Computed values

Rb4HI2Cl [Cmmm, no. 65] / MACE-MPA-0 (machine-learned potential) / G_H: 5.44 GPa / VRH Young's modulus: 14.04 GPa / highest zone-center phonon frequency of the computed cell: 696.0 cm^-1 / ν_VRH: 0.291 / polycrystalline longitudinal elastic wave velocity v_l: 2.454 km s⁻¹ / polycrystalline shear wave velocity: 1.333 km s⁻¹
Mg3RhCu2 [P4/mmm, no. 123] / PET-OMAD-S (machine-learned potential) / G_H: 40.87 GPa / VRH Young's modulus: 105.3 GPa / C11: 116.6 GPa / C12: 70.58 GPa / C13: 69.51 GPa / C33: 98.60 GPa
ZrRu2Sb [P4/mmm] / PET-MAD-S 1.6 (machine-learned potential) / G_H: 75.25 GPa / VRH Young's modulus: 196.2 GPa / C11: 244.2 GPa / C12: 137.7 GPa / C13: 111.3 GPa / C33: 289.0 GPa
Pb5S3Se2 [C2/m, no. 12] / PET-OMAD-S (machine-learned potential) / G_H: 24.46 GPa / VRH Young's modulus: 63.27 GPa / ν_VRH: 0.293 / polycrystalline longitudinal elastic wave velocity v_l: 3.234 km s⁻¹ / polycrystalline shear wave velocity: 1.749 km s⁻¹ / elastic Debye temperature θ_D: 194.2 K
LiCu2Si [Fm-3m, no. 225], at 15 GPa / PET-OMAD-S (machine-learned potential) / G_H: 71.70 GPa / VRH Young's modulus: 189.3 GPa / C11: 211.8 GPa / C12: 157.4 GPa / C44: 134.0 GPa / ν_VRH: 0.320
PtSeSO8 [Cm, no. 8] / MACE-MPA-0+D3(BJ) (machine-learned potential) / G_H: 8.16 GPa / VRH Young's modulus: 20.85 GPa / highest zone-center phonon frequency of the computed cell: 1210 cm^-1 / mixing energy relative to PtS2O8 and PtSe2O8 in the C2/m structure: 5.047 meV atom⁻¹ / ν_VRH: 0.277
BaSrW2O8 [I-4m2, no. 119] / LDA+U / G_H: 18.33 GPa / VRH Young's modulus: 50.60 GPa / C11: 130.4 GPa / C12: 29.28 GPa / C13: 40.54 GPa / C33: 158.0 GPa
GaAl2PAs2 [Imm2, no. 44] / GGA-PBEsol / G_H: 42.88 GPa / VRH Young's modulus: 108.2 GPa / ν_VRH: 0.262 / H_V (empirical estimate): 6.476 GPa / polycrystalline longitudinal elastic wave velocity v_l: 5.889 km s⁻¹
Rb2K2BeP2 [R3m, no. 160] / PET-OMat-S (machine-learned potential) / G_H: 7.64 GPa / VRH Young's modulus: 19.75 GPa / highest zone-center phonon frequency of the computed cell: 841.1 cm^-1 / mixing energy relative to Rb4BeP2 and K4BeP2 in the R-3m structure: 6.247 meV atom⁻¹ / ν_VRH: 0.293 / polycrystalline longitudinal elastic wave velocity v_l: 3.463 km s⁻¹
K2CaMgP2 [P-4m2, no. 115] / PET-MAD-S 1.6 (machine-learned potential) / G_H: 17.55 GPa / VRH Young's modulus: 43.91 GPa / C11: 64.27 GPa / C12: 9.69 GPa / C13: 18.93 GPa / C33: 42.47 GPa
Ni2GaAl [Fm-3m, no. 225] / PET-OMAD-S (machine-learned potential) / G_H: 42.80 GPa / VRH Young's modulus: 117.6 GPa / C11: 168.2 GPa / C12: 149.2 GPa / C44: 101.6 GPa / ν_VRH: 0.374
YTa3Al8 [R3m, no. 160] / MACE-MPA-0 (machine-learned potential) / G_H: 82.30 GPa / VRH Young's modulus: 209.9 GPa / C11: 264.0 GPa / C12: 108.8 GPa / C13: 93.61 GPa / C33: 281.1 GPa
Sc3HfSn2C2 [P3m1, no. 156] / SevenNet-l3i5 (machine-learned potential) / G_H: 50.81 GPa / VRH Young's modulus: 129.6 GPa / C11: 169.8 GPa / C12: 70.14 GPa / C13: 61.15 GPa / C33: 142.9 GPa
Mg2NiGa3 [Pmm2, no. 25] / PET-OMat-S (machine-learned potential) / G_H: 16.38 GPa / VRH Young's modulus: 45.19 GPa / ν_VRH: 0.380 / polycrystalline longitudinal elastic wave velocity v_l: 4.058 km s⁻¹ / polycrystalline shear wave velocity: 1.788 km s⁻¹ / elastic Debye temperature θ_D: 233.3 K
Mg3Zn2O5 [R-3m] / PET-OMAD-S (machine-learned potential) / G_H: 94.30 GPa / VRH Young's modulus: 239.6 GPa / C11: 326.8 GPa / C12: 106.0 GPa / C13: 92.00 GPa / C33: 333.2 GPa
PtTeCl2 [P-1] / r²SCAN+rVV10 / G_H: 14.75 GPa / VRH Young's modulus: 37.67 GPa / ν_VRH: 0.277
BaCd2 [Fd-3m, no. 227] / SevenNet-0 (machine-learned potential) / G_H: 7.40 GPa / VRH Young's modulus: 20.32 GPa / C11: 37.93 GPa / C12: 21.34 GPa / C44: 6.85 GPa / ν_VRH: 0.374
Ba2SeTe [R-3m, no. 166] / r²SCAN / G_H: 20.18 GPa / VRH Young's modulus: 50.67 GPa / C11: 59.91 GPa / C12: 19.13 GPa / C13: 25.04 GPa
AgZn2GaS4 [I-42m, no. 121] / PET-OMat-S (machine-learned potential) / G_H: 26.49 GPa / VRH Young's modulus: 69.97 GPa / C11: 88.22 GPa / C12: 55.70 GPa / C13: 53.42 GPa / C33: 84.39 GPa
BeCdGe2As4 [I-4, no. 82] / PET-OMAD-S (machine-learned potential) / G_H: 33.87 GPa / VRH Young's modulus: 86.35 GPa / C11: 94.76 GPa / C12: 48.99 GPa / C13: 48.24 GPa / C33: 94.33 GPa
Ag2SnCdCl6 [R3, no. 146] / DFT-LDA / G_H: 4.69 GPa / VRH Young's modulus: 13.67 GPa / C11: 74.23 GPa / C12: 62.46 GPa / C13: 52.01 GPa
Tl2In3Br3I2 [C2/m, no. 12] / PET-OMAD-S (machine-learned potential) / G_H: 5.22 GPa / VRH Young's modulus: 14.11 GPa / highest zone-center phonon frequency of the computed cell: 94.23 cm^-1 / mixing energy relative to Tl5Br3I2 and In5Br3I2 in the C2/m structure: 1.151 meV atom⁻¹ / ν_VRH: 0.352 / polycrystalline longitudinal elastic wave velocity v_l: 2.015 km s⁻¹
Ag2PS3 [Imm2, no. 44] / MACE-MPA-0 (machine-learned potential) / G_H: 13.13 GPa / VRH Young's modulus: 36.33 GPa / ν_VRH: 0.384 / polycrystalline longitudinal elastic wave velocity v_l: 3.988 km s⁻¹ / polycrystalline shear wave velocity: 1.734 km s⁻¹ / elastic Debye temperature θ_D: 208.9 K
HfTiCu [P4/nmm, no. 129] / MACE-MPA-0 (machine-learned potential) / G_H: 47.37 GPa / VRH Young's modulus: 124.8 GPa / C11: 180.8 GPa / C12: 66.22 GPa / C13: 99.47 GPa / C33: 133.5 GPa